{"formula": "YMg2Au", "sg": "F-43m, #216", "xc": "r2SCAN meta-GGA", "reflectivity for light of wavelength 450 nm [%]": 46, "reflectivity for light of wavelength 550 nm [%]": 35, "reflectivity for light of wavelength 633 nm [%]": 47, "reflectivity for light of wavelength 650 nm [%]": 51}
{"formula": "K4P2Se6·4H2O", "sg": "Cmce", "xc": "r2SCAN meta-GGA", "energy above the hull (EAH) [meV atom⁻¹]": 0.0, "E_coh [eV/atom]": 3.33, "D_calc [g/cm³]": 2.85}
{"formula": "Y(SeO3)Br", "sg": "Pnma", "xc": "r2SCAN meta-GGA", "Y 4d orbital occupancy per atom": 1.2, "mean energy of the filled yttrium 4d states measured from the valence band edge [eV]": -2.78, "Se 4p orbital occupancy per atom": 2.1, "mean energy of the filled selenium 4p states measured from the valence band edge [eV]": -4.88, "Br 4p orbital occupancy per atom": 5.5, "mean energy of the filled bromine 4p states measured from the valence band edge [eV]": -0.79}
{"formula": "Ag7Zn3", "sg": "C2/m, #12", "xc": "r2SCAN meta-GGA", "⟨ε2^inter⟩ (800–2500 nm)": 19}